Computed values

* MgTi2O4 (#227), +1% biaxial strain in the (110) plane: PBEsol wavenumber of the lowest-lying optical phonon at the Brillouin zone centre (negative if imaginary) 171.2 1/cm
* RbMgSbCl6 (P312): MS-B86bl ΔH_f -1.4 eV atom⁻¹
* Sn3S4Se2 (#156): PBEsol+SOC orientationally averaged effective hole mass (harmonic average) 0.490 m0
* GePdNi2Si2 (P4mm): r2SCAN ΔH_f -0.2 eV atom⁻¹
* NbZn (#123): r2SCAN+SOC ρλ figure of merit for basal-plane transport 8.100 10⁻¹⁶ Ω m², ρλ along the c-axis 24.06 10⁻¹⁶ Ω m²
* Cd3Hg2Zn2Se7 (R3m): Stillinger-Weber (force field) average volume per atom 26 Å3/atom
* KMgPCl6 (P312), +3.6% biaxial strain in the (10-10) plane: SevenNet-0+D3(BJ) (machine-learned potential) average volume per atom 28 Å3/atom
* ZnHgSn2O6 (R3), on the lattice of ZnHgPb2O6: r2SCAN (remark: without LO-TO splitting) highest optical phonon frequency at Γ 591 1/cm
* IrAg7 (#225): BEEF-vdW wavenumber of the lowest-lying optical phonon at the Brillouin zone centre (negative if imaginary) 70.47 1/cm
* NaAgSe (#194): PBEsol incompressibility 36 GPa
* Tl3TeI (#12): rVV10 (remark: without LO-TO splitting) highest optical phonon frequency at Γ 102 1/cm
* SrNi2SiGe (#42): BEEF-vdW electronic density of states near the Fermi level (within about 0.4 eV) 0.642 states/eV per atom
* InGaB2N4 (I-42m), +0.8% biaxial strain in the (110) plane: HSE06 computed min. direct gap 3.142 eV
* rhodium monoboride (#187): r2SCAN (remark: without LO-TO splitting) highest optical phonon frequency at Γ 517 1/cm
* ZnGa2GeO6 (P-3m1): HSE06+D3(BJ) computed min. direct gap 1.234 eV
* Al6PAs4Sb (#25): MN12-SX computed min. direct gap 1.726 eV
* LaAgIn3 (#107): r2SCAN ρ_ph(300 K) in the ab plane 19.82 μΩ·cm, ρ_c (phonon-limited, 300 K) 78.43 μΩ·cm, EPC constant λ 0.319, conduction-electron mean free path at 300 K 12.84 nm
* FeIr2Rh (I-4m2): HSE06 polycrystalline transverse sound velocity 3.066 km/s, Debye temperature from elastic constants 425.4 K
* ordered NaInSe1.5Te0.5 (#5): r2SCAN average volume per atom 32 Å3/atom
* orthorhombic-I HfO2 (Pbca): MS-PBEl ΔH_f -3.5 eV atom⁻¹; vs measured: HfO2 (monoclinic, P21/c): formation enthalpy -1144.7 kJ/mol (298 K)
* LiYPtSi (#216): PBEsol elastic stiffness constant C44 38.92 GPa, Poisson's ratio (Hill) 0.351, polycrystalline P-wave velocity 4.539 km/s, polycrystalline transverse sound velocity 2.174 km/s, Debye temperature from elastic constants 287.2 K
* ordered ZrTa2.5Nb0.5O6 (#1): PBEsol polycrystalline P-wave velocity 5.300 km/s, polycrystalline transverse sound velocity 2.794 km/s, Debye temperature from elastic constants 387.8 K
* spinel cadmium indate: HSE06 computed min. direct gap 2.623 eV
* RbLaSnBr6 (#149): MACE-MPA-0 (machine-learned potential) wavenumber of the lowest-lying optical phonon at the Brillouin zone centre (negative if imaginary) 24.99 1/cm
* TlHCl (#139): r2SCAN (remark: doubtful: two programs disagree under PBEsol) average volume per atom 29 Å3/atom
* ordered Sn0.5Ge1.5C (#8), at 8 GPa: SevenNet-0 (machine-learned potential) (remark: doubtful: it relaxed to a cell whose proportions differ from the given one's by over 8%) average volume per atom 16 Å3/atom
* Nb2Ni3Co (R-3m), at 5 GPa: r2SCAN electronic density of states near the Fermi level (within about 0.2 eV) 1.454 states/eV per atom
* ordered TiRh2Si0.5Ge0.5 (#65), +0.75% biaxial strain in the (001) plane: PBEsol average volume per atom 14 Å3/atom
* Hg4Te3S (P-43m): PBEsol G_Hill 11.41 GPa, Hill Young's modulus E_H 31.59 GPa, max. Γ phonon freq. (computed cell) 217.5 1/cm, mixing enthalpy with respect to F-43m HgTe and F-43m HgS 22.43 meV atom⁻¹, Poisson's ratio (Hill) 0.384, polycrystalline P-wave velocity 2.775 km/s
* SnGe3 (I-42d): PET-OMAD-S (machine-learned potential) (remark: without LO-TO splitting) highest optical phonon frequency at Γ 266 1/cm
* ordered Ga2Se0.5S0.5Te2 (#1): vdW-DF-cx electron effective mass 0.24 m0
* NaAgIn2S2Te2 (C2): HSE06 average volume per atom 30 Å3/atom